First-principles data

Crystal & Symmetry & Method & Colour CIELAB (L*) & Colour CIELAB (a*) & Colour CIELAB (b*) & Colour CIELAB (C*) \\
\hline
CaAlGe & P$\bar{6}$m2 & r²SCAN & 74 & 0.00 & 2 & 2 \\
Y$_{3}$Cu$_{4}$Si$_{2}$ & C2/m & r²SCAN & 79 & -3 & 21 & 21 \\
Y$_{5}$Rh$_{4}$Ga & P4/mmm & r²SCAN & 73 & 7 & 6 & 9 \\
BaLa$_{5}$S$_{6}$ & C2/m & r2SCAN+rVV10 & 54 & 11 & 10 & 15 \\
Sr$_{2}$MgGa & Fm$\bar{3}$m & r²SCAN & 85 & -6 & -1 & 6 \\
Ti$_{2}$RhPd & I4/mmm & r²SCAN & 76 & 4 & 1 & 4 \\
Y$_{2}$NiPt$_{4}$Si$_{3}$ & P$\bar{4}$m2 & r²SCAN & 76 & -2 & 10 & 10 \\
PdPt$_{6}$Zn$_{2}$ & C2/m & r²SCAN & 84 & 1 & 5 & 5 \\
MoRh$_{2}$Ir & Amm2 & r²SCAN & 85 & 1 & -2 & 2 \\
Zr$_{5}$Pb$_{3}$Si & P6$_{3}$/mcm & r²SCAN & 76 & 0.00 & 5 & 5 \\
Zr$_{2}$Ag$_{2}$Zn$_{15}$ & R$\bar{3}$m & r²SCAN & 76 & 2 & -4 & 4 \\
BaSr$_{2}$Cd$_{4}$ & Immm & r²SCAN & 84 & -3 & 10 & 10 \\